Simulation summary

formula; symmetry; functional; energy of mixing from InGaSb2 and InGaP2 in the P-4m2 structure [meV/atom]
ordered In0.5Ga0.5Sb0.5P0.5; #24; PET-MAD-S 1.6 (machine-learned potential); 37.55